HfMnIr2(110) in Fm-3m, #225, slab thickness = 6.7 Å / PBEsol+SOC / density of states within about 0.2 eV of the Fermi level 0.771 states/eV per atom / largest spin moment on one atom 3.873 μB / largest orbital moment on one atom, in size 0.104 μB
RuIr5 in Cmmm, (100) surface, 3.8 Å film / r2SCAN / density of states within about 0.2 eV of the Fermi level 1.859 states/eV per atom
La3Zn2(110) in I4/mmm, #139, slab thickness = 7.9 Å / vdW-DF3-opt2 (remark: doubtful) / density of states within about 0.2 eV of the Fermi level 0.918 states/eV per atom
La3In2Ge in P-3m1, (10-10) surface, 18.6 Å film / r2SCAN / density of states within about 0.2 eV of the Fermi level 0.752 states/eV per atom
Ta2W(10-10) in P-3m1, #164, slab thickness = 7.9 Å / TM / density of states within about 0.2 eV of the Fermi level 1.228 states/eV per atom
CaZnAl(100) in Imm2, #44, slab thickness = 6.8 Å / HSE06 / density of states within about 0.2 eV of the Fermi level 0.529 states/eV per atom
WFe2Al in P4/mmm / LDA / density of states within about 0.2 eV of the Fermi level 0.958 states/eV per atom / mean Fermi velocity 2.661 10⁵ m/s
Hf2ZrVN4(11-20) in R3m, #160, slab thickness = 6.3 Å / HSE06 / density of states within about 0.2 eV of the Fermi level 0.264 states/eV per atom
Pt4Ni4Ga in I4/mmm, #139 / GAM / density of states within about 0.2 eV of the Fermi level 1.126 states/eV per atom / spin polarisation near the Fermi level -55.14 % / largest spin moment on one atom 0.616 μB
Pd6AuZn2, (010) film, film thickness ca. 11 Å, Miller indices {001} referred to the underlying tetragonal lattice / r2SCAN (remark: doubtful) / density of states within about 0.2 eV of the Fermi level 0.524 states/eV per atom
Mg2AuSn(110) in P4/mmm, #123, slab thickness = 6.9 Å / MS-B86bl (remark: doubtful) / density of states within about 0.2 eV of the Fermi level 0.475 states/eV per atom
AuSnAs in P3m1, (11-20) surface, 3.9 Å film / optB88-vdW / density of states within about 0.2 eV of the Fermi level 0.664 states/eV per atom
TiRu5Al4(110) in P4/mmm, #123, slab thickness = 8.5 Å / r2SCAN / density of states within about 0.2 eV of the Fermi level 0.800 states/eV per atom
CaPt2GeSi(100) in P4/nmm, #129, slab thickness = 6.4 Å / vdW-DF3-opt2 / density of states within about 0.2 eV of the Fermi level 0.575 states/eV per atom
Ti4C3Bi in R-3m, (11-20) surface, 6.3 Å film / HSE06 / density of states within about 0.2 eV of the Fermi level 0.449 states/eV per atom
Pt4NiCu4, (001) film, thickness ≈ 7 Å, indices referred to the ordered cell, Au substituted for the outermost Cu / optPBE-vdW (remark: doubtful) / density of states within about 0.2 eV of the Fermi level 0.960 states/eV per atom
Mg5Pd in P4/mmm, #123 / PBEsol / density of states within about 0.2 eV of the Fermi level 0.347 states/eV per atom
Mo3Cr(110) in P4/mmm, #123, slab thickness = 8.7 Å / LDA / density of states within about 0.2 eV of the Fermi level 1.019 states/eV per atom
Ag3SeF2(010) in Immm, #71, slab thickness = 10.3 Å / HSE03+SOC / density of states within about 0.2 eV of the Fermi level 0.204 states/eV per atom
Co2Sn3(0001) in P63/mmc, #194, slab thickness = 12.6 Å / optB88-vdW / density of states within about 0.2 eV of the Fermi level 0.708 states/eV per atom
MgScCuZn(110) in F-43m, #216, slab thickness = 9.0 Å / PBEsol (remark: doubtful) / density of states within about 0.2 eV of the Fermi level 0.549 states/eV per atom
Ta4PtNi, (101) film, about 8 Å thick, with cobalt in place of the outermost nickel / PBEsol / density of states within about 0.2 eV of the Fermi level 0.923 states/eV per atom
Cr3C2(0001) in R-3c, #167, slab thickness = 9.1 Å / r2SCAN / density of states within about 0.2 eV of the Fermi level 0.687 states/eV per atom
VMo4(0001) in R-3m, #166, slab thickness = 17.9 Å / r²SCAN+SOC / density of states within about 0.2 eV of the Fermi level 0.695 states/eV per atom